Computed values

| Formula | System | Method | Remark | Transition level above valence band of bixbyite In2O3 (+4/+3) [eV] |
|---|---|---|---|---|
| an O vacancy with added N near the interface of amorphous Al2O3 on bixbyite In2O3(001) | 2.4 Å into the bixbyite In2O3 from interface 1 | HISS | one site in one model; a metastable level in HSE06; the defect moves or rebonds away from this site; includes a wider rearrangement of the stack; an unsure charge correction; the same calculation in HSE06 missed its lab check | 2.72 |